{"formula": "SiO2/Si(001)", "case": "Si dangling bond (backed by three Si, a model of the Pb1 centre) with Al in place of the Si near the interface, 0.7 Å into the Si from interface 2", "xc": "DFT-HSE06", "remark": "one site in one model; shallow levels aren't counted", "stable charge across the gap of Si [e]": 0.00}